{"compound": "tetragonal PZT 50/50 (Pb2ZrTiO6)", "space_group": "P4mm", "system": "N-on-O substitution (N_O) (next to 1 Zr), 1 out of 24", "method": "r²SCAN", "remark": "doubtful: it includes the strain energy of another functional's geometry", "substitution energy [eV]": 5.4}